Calculated properties

At the PBE+D3(BJ) level, rhombohedral Al1 B5 N6 (No. 155) shows an a-axis lattice constant of 4.527 Å, a length of lattice vector c of 19.29 Å, a ρ_calc of 2.402 g/cm³, a nearest-neighbor distance averaged over all atoms of 1.487 Å, a minimum first-shell coordination distance d_min of B of 1.412 Å and a longest B–X distance (X = first-shell neighbor) of 1.509 Å.
At the PBEsol level, trigonal Cd8 S3 Te5 (No. 156) shows an a-axis lattice constant of 4.414 Å, a length of lattice vector c of 28.92 Å, a ρ_calc of 5.557 g/cm³, a nearest-neighbor distance averaged over all atoms of 2.650 Å, a minimum first-shell coordination distance d_min of Te of 2.766 Å and a longest Te–X distance (X = first-shell neighbor) of 2.819 Å.